Q: What does r²SCAN + transition-state theory with r²SCAN vibrations give for Si2W (I4/mmm) (stoichiometric composition) (remark: this method missed its lab check on diffusion in compounds; a lower path may exist; uses lower magnetic states in which it wasn't relaxed; may not be converged with the cell's size)?
A: The Arrhenius activation energy at 300 °C of the net-transport (not tracer) diffusivity of whole formula units (along c) is 8.88 eV, the log10 of the net-transport (not tracer) diffusivity of whole formula units in cm²/s at 100 °C (along c) is -117.4, the log10 of the net-transport (not tracer) diffusivity of whole formula units in cm²/s at 300 °C (along c) is -75.5, the log10 of the net-transport (not tracer) diffusivity of whole formula units in cm²/s at 400 °C (along c) is -63.9, the prefactor of the net-transport (not tracer) diffusivity of whole formula units (along c) is 300 cm²/s and the activation volume of the net-transport (not tracer) diffusivity of whole formula units (along c) is 1.40 atomic volumes.

Q: What does RPBE + transition-state theory with r²SCAN vibrations give for Al6Re (Cmcm) (stoichiometric composition) (remark: the same calculation in r2SCAN missed its lab check on diffusion in compounds; a lower path may exist)?
A: The Arrhenius activation energy at 300 °C of the net-transport (not tracer) diffusivity of whole formula units (along c) is 4.33 eV, the log10 of the net-transport (not tracer) diffusivity of whole formula units in cm²/s at 100 °C (along c) is -55.6, the log10 of the net-transport (not tracer) diffusivity of whole formula units in cm²/s at 300 °C (along c) is -35.2 and the log10 of the net-transport (not tracer) diffusivity of whole formula units in cm²/s at 400 °C (along c) is -29.5.